First-principles data

Crystal & Space group & System & Functional & Strain-induced change in total energy [meV/atom] & Applied uniaxial stress (σ > 0 for tension) [GPa] \\
\hline
A15 Nb3Sn & Pm-3n & +1.6% uniaxial strain along [001], other dimensions held & MACE-MPA-0 (machine-learned potential) & 3.364 & 3.492 \\